Cr3PtN (Pm-3m) | GGA-PBEsol | net spin moment: 0.2 Bohr magnetons per atom
CoRuAl (F-43m) | LAK (remark: doubtful) | volume: 16 Å^3/atom
trigonal ordered Sc0.5In0.5N (P-3m1, No. 164) | GGA-PBE | wavenumber of the lowest-lying optical phonon at the Brillouin zone centre (negative if imaginary): 73.19 cm-1
orthorhombic Pb2ZrSnO6 (Amm2, No. 38) | MACE-MPA-0 (machine-learned potential) | energy relative to the Pmm2 ordering: -7.217 meV per atom